DFT results

| Compound | Space group | Functional | Result |
|---|---|---|---|
| La3GaSe6 | Cmc21 | r²SCAN+rVV10 | formation energy from the elements -1.9 eV per atom |
| SrCa$_3$Hf$_4$O$_{12}$ | Pm | DFT-r2SCAN | formation energy from the elements -3.6 eV per atom |
| V2ReC | P63/mmc | DFT-r2SCAN | theoretical density 10.75 g cm⁻³; formation energy with respect to competing phases 141 meV atom⁻¹; cohesive energy 6.52 eV per atom; density of states at the Fermi level 0.85 per eV per atom |
| ZnTaO$_3$ | P$\bar{1}$ | HSEsol | calculated E$_g$^dir 2.86 eV; theoretical density 7.26 g cm⁻³; formation energy with respect to competing phases 139 meV atom⁻¹ |